Calculated properties

When FrLuTe₂ (P6₃/mmc) is calculated with HLE16, the harmonic average of the effective mass of holes over crystal directions is 0.590 mₑ.

We ran TASK on CaAl₂Te₄ (I422) and found that its harmonic average of the effective mass of holes over crystal directions is 0.536 mₑ.

We ran LMBJ on LiHfRhGe (F-43m) and found that its harmonic average of the effective mass of holes over crystal directions is 0.545 mₑ.

When Li₄ZnN₂ (R-3m) is calculated with TM, the harmonic average of the effective mass of holes over crystal directions is 1.194 mₑ.

We ran PBEsol+U on HgBeS₂ (Cm) and found that its harmonic average of the effective mass of holes over crystal directions is 0.367 mₑ.

When Zn5Se4Te (R3m) is calculated with LDA, the harmonic average of the effective mass of holes over crystal directions is 0.234 mₑ.

When InAlO₃ (R3m) is calculated with r²SCAN (remark: doubtful), the harmonic average of the effective mass of holes over crystal directions is 1.508 mₑ.

When Ga₃AlSb₃As (Cm) is calculated with PBEsol+D3, the harmonic average of the effective mass of holes over crystal directions is 0.063 mₑ.